Computed values

Compound; Symmetry; Functional; Remark; ΔE_mix vs. R-3 Ni2Se3 and R-3 Mn2Se3 [meV/atom]
MnNiSe3; R-3; optB88-vdW; "not the ground state; doubtful: it includes the strain energy of another functional's geometry"; 30.29